Simulation summary

compound & space group & case & method & result \\
\hline
ordered Ge$_{0.8}$Sn$_{0.2}$Se$_{0.4}$Te$_{0.6}$ & R3m & - & BEEF-vdW & electron band mass 0.27 m0 \\
Cs$_{2}$PdTe$_{2}$ & Immm & - & r2SCAN & electron band mass 0.65 m0 \\
Cr$_{2}$Ir & C2/m & - & PBEsol & theoretical density 13.47 g/cc; average distance from each atom to its closest neighbor 2.433 Å; unit-cell edge length b 2.752 Å; lattice angle β of the conventional cell 108.1 degrees; mean Cr-site bond distance (CN = 13) 2.618 Å \\
MnFe$_{7}$ & I4/mmm & strained +1.8% in shear between [100] and [001] & MEAM (force field) & total energy per atom referenced to zero strain 1.378 meV atom⁻¹; shearing stress (τ) 2.083 GPa \\